DFT results

According to PBE0-D3(BJ)//ωB97X-D3(BJ), the gas-phase dissociative ionization e⁻ + SiH2MeCl → SiH2Me⁺ + Cl + 2 e⁻ (remark: not checked against measurements) has a thermochemical threshold at 0 K of 12.13 eV.

According to PBE0-D3(BJ)//ωB97X-D3(BJ), the gas-phase dissociative electron attachment e⁻ + AlMe(SMe) → AlMe + SMe⁻ (remark: not checked against measurements) has a thermochemical threshold at 0 K of 0.75 eV.

At the ωB97M-V//ωB97X-D3(BJ) level, the gas-phase ion-pair dissociation e⁻ + AsOCl3 → AsCl3⁺ + O⁻ + e⁻ (remark: not checked against measurements) shows a thermochemical threshold at 0 K of 11.76 eV.

According to PBE0-D3(BJ)//ωB97X-D3(BJ), the gas-phase dissociative ionization e⁻ + GeOCl2 → GeOCl⁺ + Cl + 2 e⁻ (remark: not checked against measurements) has a thermochemical threshold at 0 K of 12.82 eV.

According to r2SCAN-D4//ωB97X-D3(BJ), the gas-phase dissociative electron attachment e⁻ + BCl3(OMe2) → BCl3⁻ + Me2O (remark: not checked against measurements) has a thermochemical threshold at 0 K of -0.20 eV.

At the r2SCAN-D4//ωB97X-D3(BJ) level, gas-phase negative ion formation via e⁻ + GaH2(NiPr2) → GaH(NiPr2)⁻ + H (remark: not checked against measurements) shows a thermochemical threshold at 0 K of 2.04 eV.

At the B2GP-PLYP-D3(BJ)//ωB97X-D3(BJ) level, the gas-phase dissociative electron attachment e⁻ + SiH3(dmp) → SiH3 + dmp⁻ (dmp: 3-dimethylaminopropyl) (remark: not checked against measurements) shows a thermochemical threshold at 0 K of 3.66 eV.

At the B2GP-PLYP-D3(BJ)//ωB97X-D3(BJ) level, the gas-phase ion-pair formation e⁻ + CoOBr → CoO⁺ + Br⁻ + e⁻ (remark: not checked against measurements) shows a thermochemical threshold at 0 K of 9.00 eV.

According to ωB97M-V//ωB97X-D3(BJ), the gas-phase dissociative ionization e⁻ + LaCl2(OiPr) → LaCl(OiPr) + Cl⁺ + 2 e⁻ (remark: not checked against measurements) has a thermochemical threshold at 0 K of 18.37 eV.

According to ωB97M-V//ωB97X-D3(BJ), the gas-phase ion-pair formation e⁻ + SiH3(dmae) → SiH3⁻ + dmae⁺ (rearranged) + e⁻ (dmae: 2-dimethylaminoethoxo) (remark: not checked against measurements) has a thermochemical threshold at 0 K of 8.15 eV.

According to B2GP-PLYP-D3(BJ)//ωB97X-D3(BJ), dissociative ionization of gaseous IrOBr4 into IrBr4 + O⁺ + 2 e⁻ by electron impact (remark: not checked against measurements; a ground state's spin is unsure) has a thermochemical threshold at 0 K of 16.90 eV.

According to r2SCAN-D4//ωB97X-D3(BJ), the gas-phase dissociative ionization e⁻ + GeCl2(OEt) → GeCl(OEt)⁺ + Cl + 2 e⁻ (remark: not checked against measurements) has a thermochemical threshold at 0 K of 11.36 eV.

At the ωB97M-V//ωB97X-D3(BJ) level, the gas-phase dissociative electron attachment e⁻ + HNO → NO + H⁻ (remark: not checked against measurements) shows a thermochemical threshold at 0 K of 1.22 eV.

According to ωB97M-V//ωB97X-D3(BJ), the gas-phase ion-pair formation e⁻ + Si(CH2Ph)Cl3 → SiCl3⁻ + CH2Ph⁺ + e⁻ (remark: not checked against measurements) has a thermochemical threshold at 0 K of 7.69 eV.

According to r2SCAN-D4//ωB97X-D3(BJ), the dissociation of an isolated WOBr molecule into WBr and O⁻ upon capture of a free electron (remark: not checked against measurements) has a thermochemical threshold at 0 K of 6.15 eV.

At the ωB97M-V//ωB97X-D3(BJ) level, the gas-phase ion-pair formation e⁻ + Mo(CO) → Mo⁻ + CO⁺ + e⁻ (remark: not checked against measurements) shows a thermochemical threshold at 0 K of 13.87 eV.